Within SG4, NiAs-type CuSn is found to have a mean density of states in a window of roughly ±0.4 eV centred on EF of 0.297 states/eV per atom.
Within DFT (PBEsol), rhombohedral Zr₃N (space group R-3c) is found to have a mean density of states in a window of roughly ±0.4 eV centred on EF of 0.790 states/eV per atom.
Within PBEsol+SOC, α′-InAg₃ (space group Pm-3m) (remark: doubtful) is found to have a mean density of states in a window of roughly ±0.4 eV centred on EF of 0.326 states/eV per atom.
monoclinic AlCu₃La₃ (space group P2₁/m) was studied in DFT (PBEsol), where its mean density of states in a window of roughly ±0.4 eV centred on EF equals 0.915 states/eV per atom.
A lutetium substitutional on yttrium in hexagonal CuYMg (space group P-62m) (5.56% Lu) was studied in r2SCAN+SOC, where its mean density of states in a window of roughly ±0.4 eV centred on EF equals 0.797 states/eV per atom.
Within TASK, hexagonal GaTi₄C₂S (space group P-6m2) is found to have a mean density of states in a window of roughly ±0.4 eV centred on EF of 0.310 states/eV per atom.
Within DFT (PBEsol), a zinc substitutional on platinum (site 3 of 4) in tetragonal AuPd₂Pt₉ (space group P4/mmm) (1 in 36) is found to have a mean density of states in a window of roughly ±0.4 eV centred on EF of 1.360 states/eV per atom.
Within PBEsol+D3(BJ), monoclinic P₂Te₃ (space group C2/m) is found to have a mean density of states in a window of roughly ±0.4 eV centred on EF of 0.211 states/eV per atom.